DFT results

r2SCAN with HSE06 band edges run on BaF2O5TeW (P2_1/c, monoclinic), V_F defect, Wyckoff 4e, x = 0.42, y = 0.03, z = 0.6 (remark: further charges may be stable) finished: unpaired electron number in the q = +1 state = 0.00, unpaired electron number in the q = 0 state = 1
r2SCAN with HSE06 band edges run on Al4CO4 (Cmc2_1, orthorhombic), V_O defect, Wyckoff site 4a, x = 0, y = 0.2, z = 0.84 finished: unpaired electron number in the q = +2 state = 0.00, unpaired electron number in the q = +1 state = 1, unpaired electron number in the q = 0 state = 0.00, unpaired electron number in the q = -1 state = 1
r2SCAN with HSE06 band edges run on B2O4Sr (Pbcn, orthorhombic), V_O defect, 8d site (0.09, 0.24, 0.59) finished: unpaired electron number in the q = +2 state = 0.00, unpaired electron number in the q = 0 state = 0.00, unpaired electron number in the q = -1 state = 1
r2SCAN with HSE06 band edges run on Cu2GeS2Se2Zn (Pmn2_1, orthorhombic), Sb_Ge defect finished: unpaired electron number in the q = +1 state = 0.00, unpaired electron number in the q = 0 state = 1, unpaired electron number in the q = -1 state = 0.00
r2SCAN with HSE06 band edges run on BaSi4O9 (P321), O vacancy, site 6g at 0.11 0.79 0.33 finished: unpaired electron number in the q = +2 state = 0.00, unpaired electron number in the q = 0 state = 0.00, unpaired electron number in the q = -1 state = 1, unpaired electron number in the q = -2 state = 0.00
r2SCAN with HSE06 band edges run on monoclinic Cu2GeS3 (Cc, monoclinic), Mn_Cu defect, Wyckoff site 4a, x = 0.0, y = 0.25, z = 0.5 (remark: further charges may be stable) finished: unpaired electron number in the q = +1 state = 5
r2SCAN with HSE06 band edges run on calcium ferrite-type In2O4Sr, In_Sr defect (remark: further charges may be stable) finished: unpaired electron number in the q = +1 state = 0.00, unpaired electron number in the q = 0 state = 1
r2SCAN with HSE06 band edges run on BiBrO2Sr (Cmcm, orthorhombic), Se_Br defect finished: unpaired electron number in the q = +1 state = 0.00, unpaired electron number in the q = 0 state = 1, unpaired electron number in the q = -1 state = 0.00
r2SCAN with HSE06 band edges run on S4Sc2Sr (Pnma, orthorhombic), Sr_i defect (remark: further charges may be stable) finished: unpaired electron number in the q = +2 state = 0.00, unpaired electron number in the q = +1 state = 1
r2SCAN with HSE06 band edges run on wurtzite GaN (P63mc), Bi on Ga's site (remark: further charges may be stable) finished: unpaired electron number in the q = +2 state = 0.00, unpaired electron number in the q = +1 state = 1, unpaired electron number in the q = 0 state = 0.00
r2SCAN with HSE06 band edges run on AgCu2PS4 (Pmn2_1, orthorhombic), N_S defect, Wyckoff site 2a, x = 0, y = 0.13, z = 0.59 (remark: further charges may be stable) finished: unpaired electron number in the q = 0 state = 1, unpaired electron number in the q = -1 state = 0.00
r2SCAN with HSE06 band edges run on Au2F8Zn (P2_1/c, monoclinic), Fe_Zn defect finished: unpaired electron number in the q = +1 state = 5, unpaired electron number in the q = 0 state = 4
r2SCAN+rVV10 with HSE06 band edges run on NaPrTe2 (Fd-3m, cubic), Sb_Te defect (remark: further charges may be stable) finished: unpaired electron number in the q = +2 state = 1, unpaired electron number in the q = 0 state = 1, unpaired electron number in the q = -1 state = 0.00
r2SCAN+rVV10 with HSE06 band edges run on Au(SeO3)Cl (P-1), N on O's site, site 2i at 0.09 0.0 0.68 finished: unpaired electron number in the q = +1 state = 0.00, unpaired electron number in the q = 0 state = 1, unpaired electron number in the q = -1 state = 0.00
r2SCAN with HSE06 band edges run on Al2Ge2O7 (C2/c, monoclinic), Sb_Ge defect finished: unpaired electron number in the q = +1 state = 0.00, unpaired electron number in the q = 0 state = 1, unpaired electron number in the q = -1 state = 0.00
r2SCAN with HSE06 band edges run on AsNaO9W2 (P2_12_12_1, orthorhombic), W_i defect (remark: further charges may be stable) finished: unpaired electron number in the q = +6 state = 0.00, unpaired electron number in the q = +5 state = 1